LaAsTe (Pnma, #62); DFT (r2SCAN); heat of formation: -1.48 eV per atom
HfZrCoNi (Amm2); SevenNet-0 (machine-learned potential); heat of formation: -0.44 eV per atom
Ga4AsPSb2 (C2/m, #12), 1:1 superlattice; hybrid DFT (HSE06) (remark: doubtful: it includes the strain energy of another functional's geometry); heat of formation: 0.01 eV per atom
VRh (Cmmm); hybrid DFT (HSE06); heat of formation: -0.58 eV per atom
In3P2As (I-4m2); hybrid DFT (HSE06); heat of formation: -0.34 eV per atom
MoPtSi (Pnma); DFT (r2SCAN); heat of formation: -0.50 eV per atom
ZnAuPtNi (P4/mmm, #123), 1:1 superlattice; DFT-PBEsol; heat of formation: -0.22 eV per atom
UCuP2 (P4/nmm); hybrid DFT (HSE06) (remark: doubtful: it includes the strain energy of another functional's geometry); heat of formation: -0.92 eV per atom
CsAlAsH (P3m1); hybrid DFT (HSE06); heat of formation: -0.52 eV per atom
LiBa2CuO4 (P4/mmm); DFT-PBEsol; heat of formation: -1.93 eV per atom
UCo2Ni2Sn (Imm2), 1 + 1 superlattice; OFR2; heat of formation: -0.14 eV per atom
Zn2Au (Fm-3m, #225); DFT-PBEsol; heat of formation: -0.11 eV per atom
Ni3C (P6322, #182); r2SCAN-L (remark: doubtful: it includes the strain energy of another functional's geometry); heat of formation: 0.04 eV per atom [experiment: Ni3C (R-3c): formation enthalpy = 9.2 kcal/mol (298 K)]
GaAlAg2O4 (R-3m, #166), 2:2 superlattice; MACE-MPA-0 (machine-learned potential); heat of formation: -1.73 eV per atom
W6MoNb (Pmmn, #59), 2:2 superlattice; DFT (r2SCAN); heat of formation: -0.03 eV per atom
Cu2RhCoTi2 (Amm2, #38), 1:1 superlattice; SevenNet-0 (machine-learned potential) (remark: doubtful: it relaxed to a cell whose proportions differ from the given one's by over 8%); heat of formation: -0.41 eV per atom
ZrSnS2TeSe (Pm), 2 + 2 superlattice; HSE06+D3(BJ) (remark: doubtful: it includes the strain energy of another functional's geometry); heat of formation: -0.94 eV per atom
beta-MoGe2 (I4/mmm); optPBE-vdW; heat of formation: -0.06 eV per atom
ZrCd6 (Fm-3m); DFT-PBEsol; heat of formation: 0.02 eV per atom
GaInK2S4 (P1, #1), 2:2 superlattice; DFT (r2SCAN); heat of formation: -1.12 eV per atom
TiBaS3 (Pm-3m, #221); TM (remark: doubtful: it includes the strain energy of another functional's geometry); heat of formation: -1.80 eV per atom
γ′-Co3Nb; DFT-PBEsol; heat of formation: -0.21 eV per atom [experiment: Co3Nb (phase not stated): formation enthalpy = -14.1 kcal/mol (298 K)]
GaInPt2Si2 (P21/m, #11), 2:2 superlattice; SevenNet-l3i5 (machine-learned potential); heat of formation: -0.50 eV per atom
PbPt2Y (P63/mmc, #194); PET-OMat-S (machine-learned potential); heat of formation: -0.79 eV per atom